First-principles data

Mn2RuRh in P4/mmm, No. 123 by r2SCAN → imaginary part of the dielectric constant due to interband transitions at 3 eV 18, imaginary part of the dielectric constant due to interband transitions at 5 eV 9.8